Calculated properties

r2SCAN gives monoclinic La₃Re₂O₁₀ (space group C2/m) a pressure derivative of the highest mode frequency of 3.7 cm-1/GPa, a mode Grüneisen parameter γ(ω_max) of 0.59, a minimum phonon Gruneisen parameter with a low-frequency cutoff of 50 cm-1 of 0.3 and a bulk modulus of elasticity of 128 GPa.

r2SCAN gives Ag3NSeO3 (space group R3c) a formation energy of -0.10 eV atom⁻¹.

r2SCAN predicts that hexagonal Sm₃FeAlS₇ (space group P6₃) has an average phonon frequency of the Sm atoms of 102 cm⁻¹, an average phonon frequency of the Fe atoms of 134 cm⁻¹, an average phonon frequency of the Al atoms of 341 cm⁻¹ and an average phonon frequency of the S atoms of 239 cm⁻¹.

r2SCAN predicts that Gd3OsO7 (space group Amm2) has a mean on-site interatomic force constant (IFC) for Gd of 198 N/m, a mean on-site interatomic force constant (IFC) for Os of 625 N/m and a mean on-site interatomic force constant (IFC) for O of 187 N/m.